Calculated properties

Formula & Method & Calculated band gap [eV] \\
\hline
double perovskite Ba2YBiO6 & GW (G₀W₀@PBEsol) & 3.9 \\